1. bixbyite In₂O₃ [Ia-3, cubic], complex formed by a Ga-for-In substitution and an interstitial F atom (Ga_In–Fᵢ), charge 0, spin 1/2, on the In site with 6 O at a mean 2.18 Å, about C1 symmetry, nucleus: In with 6 O at 2.13 to 2.24 Å, 3.47 Å from the atom with the most spin: hybrid DFT (HSE06) (remark: the isotropic part lacks core polarization) Fermi contact hyperfine parameter a of ¹¹⁵In -17.3 MHz, anisotropic ¹¹⁵In hyperfine interaction constant b (A∥ = a + 2b) -0.54 MHz